First-principles data

r2SCAN molecular dynamics gives the recoil ejection of TiO2 from the surface of initially bare TiN(100), then modified (N replaced by 2 O: 1.4 per nm²) (kick along the outward normal to the group TiO2 as a whole with ligands that it shared with its neighbours, which has 4 Ti-N and 4 O-Ti bonds to the surface and whose Ti lies 1.65 Å below the highest atom, 0.71 nm² cell at 0 K, one trajectory after a recoil of 13.15 eV) a kinetic energy of the TiO2 along the normal (at 97.62 fs) of 1.85 eV, a kinetic energy of the TiO2 along the normal (at 122.35 fs) of 1.48 eV and a kinetic energy of the TiO2 along the normal (at 151.57 fs) of 1.25 eV.